{"compound": "Si", "space_group": "P2_1/m", "measured": "Si (phase not stated): smallest direct gap 3.4 eV (4 K)", "method": "GFN1-xTB (tight binding)", "calculated smallest valence-to-conduction band gap at the same k-point [eV]": 0.350}